Task: estimate the r2SCAN-D4//ωB97X-D3(BJ) result for the gas-phase electron-impact dissociative ionization NbF₅(PH₃) + e⁻ → F⁺ + NbF₄(PH₃) + 2e⁻ (remark: not checked against measurements).
Answer: thermochemical threshold at 0 K 23.05 eV

Q: What does ωB97M-V//ωB97X-D3(BJ) give for the gas-phase dissociative electron attachment e⁻ + W(OMe)2 → W(OMe) + OCH3⁻ (remark: not checked against measurements; a ground state's spin is unsure)?
A: The thermochemical threshold at 0 K is 3.70 eV.

Q: What does PBE0-D3(BJ)//ωB97X-D3(BJ) give for the ionizing electron–Pt(CO)₃ collision in the gas phase that yields the Pt(CO)₂ cation, a neutral CO fragment and 2 free electrons (remark: not checked against measurements)?
A: The thermochemical threshold at 0 K is 10.11 eV.

Task: estimate the r2SCAN-D4//ωB97X-D3(BJ) result for S⁻ formation from gaseous SnS₂ by electron-induced ion-pair dissociation, leaving SnS⁺ (remark: not checked against measurements).
Answer: thermochemical threshold at 0 K 9.57 eV

Q: What does PBE0-D3(BJ)//ωB97X-D3(BJ) give for the gas-phase dissociative ionization e⁻ + C6F5 → C6F4⁺ (SMILES Fc1c#cc(F)c(F)c1F) + F + 2 e⁻ (parent molecule: pentafluorophenyl radical) (remark: not checked against measurements)?
A: The thermochemical threshold at 0 K is 13.76 eV.

Q: What does r2SCAN-D4//ωB97X-D3(BJ) give for the gas-phase dissociative electron attachment e⁻ + SiOF(OH) → SiO(OH) + F⁻ (remark: not checked against measurements)?
A: The thermochemical threshold at 0 K is 2.88 eV.

Q: What does PBE0-D3(BJ)//ωB97X-D3(BJ) give for the gas-phase ion-pair formation e⁻ + AsH2Cl → AsH2⁺ + Cl⁻ + e⁻ (remark: not checked against measurements)?
A: The thermochemical threshold at 0 K is 9.11 eV.

Q: What does ωB97M-V//ωB97X-D3(BJ) give for gas-phase dissociative attachment (e + IrBr(CO)₂ → CO + IrBr(CO)⁻) (remark: not checked against measurements)?
A: The thermochemical threshold at 0 K is -0.95 eV.